Computed values

Formula  Symmetry  Case  Functional  Remark  D(E) averaged from about 0.2 eV below to about 0.2 eV above E_F [states/eV per atom]
Ir₄Rh₄Ni  -  slab cut parallel to the (110) plane, ~11 Å thick, indexed on the ordered crystal's axes, outermost Ir replaced by Zn  DFT-HSE06  -  0.870
CoWP2  P63/mmc  (11-20) surface, 4.9 Å film  optB86b-vdW  doubtful  0.676